First-principles data

ordered Hg0.5Zn0.5Se0.5Te0.5(100) surface (Pmn2_1, No. 31), 8.5 Å film by PET-OMat-S (machine-learned potential) -> E_surf 0.12 J m⁻²